First-principles data

Crystal; Space group; Case; Functional; Remark; Highest Γ-point phonon frequency [cm⁻¹]
cubic Co₅Nb; #216; at 6 GPa; DFT (PBEsol); without LO-TO splitting; 441
tetragonal AsLaPt; #109; -; HSE06 hybrid DFT; without LO-TO splitting; 235
tetragonal CdSb₂; #96; -; r2SCAN meta-GGA; without LO-TO splitting; 183
trigonal InNiPdSn₂; #156; in the PdAuNiSn₂ lattice; r2SCAN meta-GGA; without LO-TO splitting; 188